Computed values

Q: What does DD-r²SCANH give for rhombohedral HfZnO3 (space group R3c)?
A: The computed Eg is 6.3 eV.

Q: What does DFT-r2SCAN give for monoclinic InNi2F8 (space group C2/m) (at the lattice parameters of Pd2InF8)?
A: The net spin moment is 0.5 μB/atom.

Q: What does BLYP give for tetragonal Ga3Rh2Ir (space group P4/mmm)?
A: The cell volume per atom is 15 Å^3/atom.

Task: estimate the DFT-r2SCAN result for tetragonal In3CuP2Te2 (space group P-4m2).
Answer: a-axis lattice constant 4.286 Å, cell length c 12.17 Å, calculated density 5.386 g/cm3 and average distance from each atom to its closest neighbor 2.573 Å

Task: estimate the DFT (LDA) result for In2GaNSb2 (space group P3m1) (-1.5% biaxial strain in the (11-20) plane).
Answer: cell volume per atom 25 Å^3/atom

Q: What does DFT-PBEsol give for ScTi5W2Zn4 (space group I4/mmm) (remark: doubtful: the cell and its end members may not have kept one structure)?
A: The ΔH_mix relative to Ti3WZn2 (P4/mmm) and Sc3WZn2 (P4/mmm) is -29.29 meV/atom.

Q: What does HSEsol give for triclinic SnZnCu2S3Se (space group P1)?
A: The computed Eg is 1.3 eV.

Task: estimate the DFT-PBEsol result for trigonal W2TaHf2N5 (space group P3m1).
Answer: electrical resistivity at 300 K 39 μΩ·cm